DFT results

r²SCAN+rVV10 run on SrCaP2 [P-62m] finished: mean electron mass = 0.42 electron masses
r²SCAN+rVV10 run on C16H15ClN2OS [#2] finished: mean electron mass = 7.50 electron masses